DFT results

r²SCAN gives a neutral missing zirconium atom in ZrB2 (P6/mmm) (removed Zr referred to the pure element) (remark: not checked against measurements) a defect formation energy of 5.21 eV.